{"compound": "AlN:Ca,Si (16.7 and 16.7 cat%, respectively), layered hexagonal structure with the layers fixed flat", "system": "clamped to the wurtzite phase's (0001) plane at +1% biaxial strain, one quasi-random Al32Ca8Si8N48 cell", "method": "r2SCAN+rVV10", "remark": "the same calculation in HSE06 missed its lab check", "theoretical energy band gap (counting any defect levels) [eV]": 3.0}
{"compound": "α-cristobalite SiO2(101) with 4.9 single silanols per nm²", "system": "band of the Si-O stretch of OH bonded to Si (mixed with the bend of OH bonded to Si; motion of the slab's own bonds; 5 modes per cell) at the reacting site before the step O-H* + SiH2I2 → O-SiH2I* + HI, 1.6 nm² cell", "method": "PBEsol", "remark": "not checked against measurements; rough, from few k-points", "infrared intensity per cell, sum of the two in-plane polarizations [km/mol]": 610}
{"compound": "adsorbate-free Co (0001) facet", "system": "Cl atom (bonded to 3 Co of the surface; one of 3 alike) of the adsorbed product of the step MoCl3* → MoCl2* + Cl* (earlier: MoCl5 dissociates at its bond to Cl, then the fragment gives Cl to the face), coverage 1.19 per nm²", "method": "r2SCAN ΔSCF on r2SCAN+rVV10 geometries", "remark": "its lab check passed, but had no case like this; the product may have lower forms", "Cl 2p3/2 core-level binding energy (CLBE, Fermi-level reference, aligned to one measured peak) [eV]": 198.59}
{"compound": "4H-SiC", "space_group": "P63mc", "system": "F on C's site next to Ti on Si's site, 4H polytype, charge 0, spin 1/2, on the hexagonal site of Si and the quasi-cubic site of C, about Cs symmetry, nucleus: Si with 3 C at 1.86 to 1.93 Å, 2.88 Å from the atom with the most spin, mean of 2 alike", "method": "HSE06", "remark": "the isotropic part lacks core polarization", "²⁹Si principal hyperfine coupling constant (smallest in magnitude) [MHz]": -46.9, "²⁹Si principal hyperfine coupling constant (intermediate in magnitude) [MHz]": -49.0, "largest-magnitude principal value of the ²⁹Si hyperfine tensor [MHz]": -82.2}